DFT results

When CdThF6 in Fm-3m (on the lattice of CaThF6) is calculated with r2SCAN, the static dielectric constant is 5.4.